Simulation summary

compound; symmetry; system; functional; remark; E_vac − EF [eV]
Sc5RhAu4; P4/mmm; (110) slab, t_film = 4.7 Å; DFT-LDA; -; 3.36
CaNiGa2; Cmcm; (110) slab, t_film = 11.2 Å; DFT (PBEsol); -; 4.45
FePd2O6; P-31m; 2D sheet, 1-layer; r2SCAN+rVV10; -; 7.22
Co2PtNi2; -; thin (110)-oriented layer, with a thickness of about 7 Å, orientation given in the ordered crystal's own axes; DFT (PBEsol); -; 5.11
LaRu; P63/mmc; (11-20) slab, t_film = 7.3 Å; SOGGA; -; 3.16
V4AuSiC2; P-6m2; (11-20) slab, t_film = 5.8 Å; r2SCAN+SOC; -; 4.15
AuAg5Zn6; Cmmm; (010) slab, t_film = 13.1 Å; r2SCAN meta-GGA; doubtful: the k-mesh, or the interpolation on it, may be too coarse; 4.53
ScZr2Zn6; -; (10-10) film, about 13 Å thick ({11-20} on the underlying hexagonal axes), with Li for the outermost Zn; r2SCAN meta-GGA; -; 4.00
Mg4PdAu2; R-3m; (0001) slab, t_film = 21.9 Å; r2SCAN meta-GGA; -; 3.42
Ta3Se4; P63/m; (0001) slab, t_film = 8.5 Å; BLYP; -; 3.84
MnFeSi; P-62m; (10-10) slab, t_film = 5.5 Å; DFT (PBEsol); -; 4.62
TaPd5Zn4; P4/mmm; (110) slab, t_film = 4.0 Å; r2SCAN meta-GGA; -; 4.47
full-Heusler HfNi2Sn; Fm-3m; (110) surface, 8.8 Å film; r2SCAN+rVV10; -; 4.30
HfNi2B2; I4/mmm; (100) slab, t_film = 5.1 Å; r2SCAN meta-GGA; -; 4.46
PdZn3; I4/mmm; (100) slab, t_film = 9.2 Å; r2SCAN meta-GGA; -; 4.45
NdRu2Ge2; I4/mmm; (100) slab, t_film = 6.3 Å; vdW-DF2; -; 4.01